DFT results

compound; system; method; remark; result
H-covered Si(001)-2×1; "band of the bend of SiH bonded to B and two Si (mixed with the wag of BH2 bonded to two Si; the lower in wavenumber of 2 such; one mode per cell) at the reacting site after the step BH3(g) + H* → BH2* + H2(g) (at a surface Si atom), 2.4 nm² cell"; rev-vdW-DF2; "not checked against measurements; the product may have lower forms"; infrared intensity per cell for polarization perpendicular to the surface 0.6 km/mol
(0001)-oriented β-Si3N4 with 6.0 NH2 and 6.0 NH surface species per nm²; "band of the N-H stretch of hydrogen-bonded NH bonded to two Si (mixed with the antisymmetric C-H stretch of CH2 bonded to C and Si; the lower in wavenumber of 2 such; 2 modes per cell) at the reacting site after the step N-H* + Si(nPr)Cl3 → N-Si(nPr)Cl2* + HCl, cell covering 1.5 square nanometres"; r2SCAN+rVV10; "not checked against measurements; the product may have lower forms"; infrared intensity per cell for polarization perpendicular to the surface 110 km/mol
hydroxylated α-cristobalite SiO2(101) (single silanols, 4.9 OH/nm²); band of the O-H stretch of weakly hydrogen-bonded OH bonded to Si (2 modes per cell) at the reacting site before the step O-H* + HfCp(NMe2)3 → O-Hf(C5H5)(NMe2)2* + HNMe2, cell covering 1.6 square nanometres; r2SCAN+rVV10; not checked against measurements; infrared intensity per cell for polarization perpendicular to the surface 36 km/mol
AlN(10-10), with one NH2 on each top Al and one H on each top N; "band of the C-H stretch of CH3 bonded to N (the 2nd highest in wavenumber of 3 such; 2 modes per cell) at the reacting site after the step N-H* + Hf(NEtMe)4 → N-Hf(NEtMe)3* + HNEtMe, 0.9 nm² cell"; rev-vdW-DF2; "not checked against measurements; the product may have lower forms"; infrared intensity per cell for polarization perpendicular to the surface 47 km/mol
hydroxylated bixbyite In2O3(111), with 3.4 bridging OH per nm²; "band of the bend of OH bonded to three In (the higher in wavenumber of 2 such; one mode per cell) at the reacting site after the step O-H* + MoO2Cl2 → O-MoO2Cl* + HCl, 1.8 nm² cell"; PBEsol; "not checked against measurements; noisy force constants; the product may have lower forms; rough, from few k-points"; per-cell infrared absorption intensity summed over x and y in the surface plane 120 km/mol
mixed adlayer of H2S, SH and H on sphalerite-structure ZnS(110), formed by adsorbing one molecule per top-layer Zn and dissociating a third of the molecules; band of the torsion of SH2 bonded to Zn (2 modes per cell), cell covering 1.2 square nanometres; r2SCAN+rVV10; not checked against measurements; infrared intensity per cell for polarization perpendicular to the surface 6.2 km/mol
hydroxylated α-Al2O3(0001), with 15.3 bridging OH per nm²; band of the Mo-O stretch of O bonded to Al and Mo (one mode per cell) at the reacting site before the step O-H* + O-MoF5* → (O)2MoF4* + HF (earlier: MoF6 binds at O-H and loses F as HF), 1.4 nm² cell; r2SCAN+rVV10; not checked against measurements; infrared intensity per cell for polarization perpendicular to the surface 160 km/mol
hydroxylated m-HfO2(001) with 7.6 bridging OH/nm²; "band of the O-H stretch of hydrogen-bonded OH bonded to two Hf (the higher in wavenumber of 2 such; one mode per cell) at the reacting site after the step O-H* + SiMe3(NMe2) → O-SiMe3* + HNMe2, cell covering 1.1 square nanometres"; rev-vdW-DF2; "not checked against measurements; the product may have lower forms"; infrared intensity per cell for polarization perpendicular to the surface 1.2 km/mol